{"compound": "yttrium rhodium silicide Y4Rh4Si7", "space_group": "Imm2", "method": "DFT (r2SCAN)", "cell volume per atom [A^3/atom]": 18.0}
{"compound": "Fe3GeO6", "space_group": "R3", "method": "r2SCAN+rVV10", "cell volume per atom [A^3/atom]": 9.9}